DFT-r2SCAN predicts that tetragonal Ir₂InSi₂ [I4/mmm, No. 139] has a density ρ of 11.27 g/cm3, a cohesive energy of the solid of 5.58 eV atom⁻¹ and a DOS at EF of 0.394 per eV per atom.
DFT-r2SCAN predicts that orthorhombic NaLaZr₂O₆ [Pmc2₁, No. 26] (elements: metals) has a lowest antisite pair formation energy of 0.91 eV.
DFT-r2SCAN predicts that trigonal Zr₈N₉ [P3̄m1, No. 164] has a net spin moment of 0.00 μB/atom.
DFT-r2SCAN predicts that cubic Y₂CoRu [Fm3̄m, No. 225] has a formation energy from the elements of -0.20 eV atom⁻¹.
DFT-r2SCAN predicts that the (114) surface of Au7Hg [I4/mmm] has a work function φ of 5.05 eV.
DFT-r2SCAN gives tetragonal CaGd₅Y₂N₈ [I4/mmm, No. 139] a net spin moment of 2.12 μB/atom.
r²SCAN+rVV10 gives the (013) surface of monoclinic HgIn₂Te₂ [P2₁/m, No. 11] (remark: perhaps lowered by a distortion) a surface energy γ of 0.36 J/m^2.
DFT-r2SCAN predicts that tetragonal Sc₆PtCu₂₆Al₃ [P4̄m2, No. 115] has an average formation energy E_f for a vacancy set of 1.29 eV.